DFT results

According to r2SCAN+rVV10, FrGaSeS (space group P-1, no. 2) has an avg. Bader vol. (Fr) of 43.7 Å3, an avg. Bader vol. (Ga) of 13.1 Å3, an avg. Bader vol. (Se) of 39.6 Å3 and an avg. Bader vol. (S) of 34.8 Å3. According to r2SCAN, Cs2TlLuF6 (space group Fm-3m) has an electron density-of-states effective mass of 2.8 m_e, an electron effective density of states (Nc) at 300 K of 1.2e+20 cm⁻³, an energy difference between the first and second conduction bands of 0.48 eV, a hole mass of 1.1 m_e, a density-of-states mass md* for holes of 2.7 m_e and a hole effective density of states (Nv) at 300 K of 1.1e+20 cm⁻³.